Compound; Space group; System; Functional; Cleavage energy [J m-2]
Mn₂PbI₆; C2/m, monoclinic; nanosheet, 1 layer; SevenNet-l3i5+D3(BJ) (machine-learned potential); 0.2
TlHCl2; P21/m; sheet, 2 layers; SCAN+rVV10; 0.1
Sn₂HfS₂Se₄; C2/m, monoclinic; nanosheet, 1 layer; HSE06+D3; 0.2
Pt3TiTeSe7; Cm; sheet, 2 layers; rVV10; 0.5
TiHfS₄; C2/m, monoclinic; nanosheet, 1 layer; r2SCAN+D3(BJ); 0.4
BiSbSeTe₂; Cm, monoclinic; nanosheet, 2 layers; r2SCAN+D3(BJ); 0.3
BiScSb₂Se₆; Cm, monoclinic; nanosheet, 2 layers; rVV10; 0.4
InGeS₃; C2/m, monoclinic; nanosheet, 1 layer; rVV10; 0.4
Pt₂HfS₃Se₃; Cm, monoclinic; nanosheet, 2 layers; rVV10; 0.5
MgCdI4; P2/m; sheet, 1 layer; r2SCAN+D3(BJ); 0.2
As₂OS₂; P1, triclinic; nanosheet, 2 layers; HSE06+D3; 0.2
W₂S₂SeTe; Cm, monoclinic; nanosheet, 2 layers; HSE06+D3; 0.4